DFT results

| Crystal | Space group | Functional | K_0 [GPa] |
|---|---|---|---|
| LiSr2CuO4 | P4/mmm, no. 123 | DFT (PBEsol) | 102 |